Q: What does PBEsol give for Sr2AlTaO6 in P4/mmm, no. 123?
A: The ΔEf is -3.15 eV/atom.

Task: estimate the PBEsol result for Fe3CoPtNi in P4mm, no. 99.
Answer: ΔEf 0.01 eV/atom

Q: What does PBE give for Y2NbTe2S in P-3m1, no. 164?
A: The ΔEf is -0.99 eV/atom.

In the lab, PbSe (Fm-3m) shows a formation enthalpy of -102.9 kJ/mol (298 K).
Task: estimate the MS2 result for PbSe in I4/mmm, no. 139 (remark: doubtful: it includes the strain energy of another functional's geometry).
Answer: ΔEf -0.51 eV/atom

Task: estimate the r2SCAN result for ordered Mg0.5Zn0.5SiO3 in C2/c, no. 15.
Answer: ΔEf -2.81 eV/atom

Task: estimate the optB88-vdW result for ZrHfSi2 in Pmmm (remark: doubtful: it includes the strain energy of another functional's geometry).
Answer: ΔEf -0.43 eV/atom

Q: What does SevenNet-l3i5 (machine-learned potential) give for Ni6HgSn in R-3m, no. 166?
A: The ΔEf is 0.04 eV/atom.

Task: estimate the SevenNet-0 (machine-learned potential) result for MgPbGe2N4 in Cm, no. 8.
Answer: ΔEf -0.07 eV/atom

Task: estimate the PBEsol result for Li2HfTa in Pmm2, no. 25.
Answer: ΔEf 0.37 eV/atom

In the lab, SiO2 (P3121) shows a formation enthalpy of -910.94 kJ/mol (alpha, 298 K).
Task: estimate the PBE result for alpha-quartz SiO2 in P3121.
Answer: ΔEf -2.80 eV/atom

Task: estimate the r2SCAN+rVV10 result for ordered BiSbSe1.5S0.5Te in R3m, no. 160 (remark: doubtful: it includes the strain energy of another functional's geometry).
Answer: ΔEf -0.26 eV/atom

Task: estimate the r2SCAN result for TiTaNb2Ru8 in R3m.
Answer: ΔEf -0.08 eV/atom

Q: What does r2SCAN give for ZrPt2Si3 in Pmc21?
A: The ΔEf is -0.69 eV/atom.

Q: What does LDA give for ordered Ba0.5Sr0.5HfO3 in P4/mmm, no. 123 (remark: doubtful)?
A: The ΔEf is -3.80 eV/atom.

Q: What does MACE-MPA-0 (machine-learned potential) give for AuGaSe2 in P3m1, no. 156?
A: The ΔEf is -0.26 eV/atom.

Task: estimate the PBE result for HgSiBi2 in P3m1, no. 156 (remark: doubtful: it includes the strain energy of another functional's geometry).
Answer: ΔEf 0.38 eV/atom

Task: estimate the PBEsol result for LaLuO3 in P63/mmc, no. 194.
Answer: ΔEf -3.55 eV/atom

Task: estimate the r2SCAN result for Pb2BiTaO6 in Pmm2, no. 25 (remark: doubtful: it includes the strain energy of another functional's geometry).
Answer: ΔEf -1.86 eV/atom

Q: What does PBE give for TaMoO4 in P-421m (remark: doubtful: it includes the strain energy of another functional's geometry)?
A: The ΔEf is -2.31 eV/atom.

Q: What does r2SCAN give for ordered AlP0.25As0.375Sb0.375 in P3m1, no. 156 (remark: doubtful: it includes the strain energy of another functional's geometry)?
A: The ΔEf is -0.46 eV/atom.

Task: estimate the PBE result for Li2VTe2 in P-4m2, no. 115.
Answer: ΔEf -0.55 eV/atom

Experimentally, FeB (Pnma) has a formation enthalpy of -71.13 kJ/mol (298 K).
Q: What does PET-OMat-S (machine-learned potential) give for FeB in Cmcm, no. 63?
A: The ΔEf is -0.38 eV/atom.

Task: estimate the PBEsol result for ordered Al0.5Ga0.5As in Cm, no. 8 (Cm order with 56% unlike pairs).
Answer: ΔEf -0.36 eV/atom

Task: estimate the PBE result for MoNiSi in F-43m, no. 216.
Answer: ΔEf 0.02 eV/atom

Q: What does PBEsol give for TiWN in Cm, no. 8?
A: The ΔEf is -1.01 eV/atom.

Task: estimate the LDA result for CdZn5S3Te3 in P3m1, no. 156.
Answer: ΔEf -0.53 eV/atom

Task: estimate the PBE result for Ta4GeC3 in P-43m, no. 215 (remark: doubtful: it includes the strain energy of another functional's geometry).
Answer: ΔEf 0.12 eV/atom

Q: What does PET-OMAD-S (machine-learned potential) give for YSc2In3N6 in P3m1, no. 156?
A: The ΔEf is -0.90 eV/atom.

Task: estimate the LDA result for ZrNbO4 in Pmmn, no. 59.
Answer: ΔEf -3.33 eV/atom

Q: What does PET-MAD-S 1.6 (machine-learned potential) give for SnBi2Se4 in I-4m2, no. 119?
A: The ΔEf is -0.34 eV/atom.

Q: What does r2SCAN give for ordered W0.5Mo0.5 in Cmmm, no. 65?
A: The ΔEf is 0.00 eV/atom.

When H2O (ice, P63/mmc) is measured, the formation enthalpy is -292.72 kJ/mol, or -1.0113 eV/atom (298 K).
Q: What does SevenNet-l3i5+D3(BJ) (machine-learned potential) give for H2O in I41/amd, no. 141?
A: The ΔEf is -1.03 eV/atom.